Computed values

## S-for-Al substitution at the Σ7 [-111] (321) symmetrical tilt GB of RuAl (CsCl prototype), 1.0 solute atoms per nm²
DFT (r2SCAN) results
shortest sulfur-ruthenium distance: 2.24 angstrom
shortest sulfur-aluminum distance: 2.74 angstrom
Bader charge qB of the S impurity: -0.64 e
expansion normal to the boundary relative to the clean boundary: -0.03 angstrom

## interstitial S at the asymmetric 70° grain boundary (10 -6 -4 1)/(8 -6 -2 -9) in hcp Ru, site ranked 25 of 76 from the most stable by a learned potential, 0.99 solute atoms per nm²
DFT (r2SCAN) results
shortest sulfur-ruthenium distance: 2.16 angstrom
Bader charge qB of the S impurity: -0.54 e
V_Vor of solute S: 13.4 Å³

## ruthenium monosilicide (RuSi) [Pm-3m], bound S–vacancy pair, with the vacancy on the Si site,, S next to 8 Ru and 5 Si
DFT (r2SCAN) results
shortest sulfur-ruthenium distance: 2.40 angstrom
shortest sulfur-silicon distance: 2.78 angstrom
S–vacancy distance (vacancy on the nearest ideal Si site): 0.21 angstrom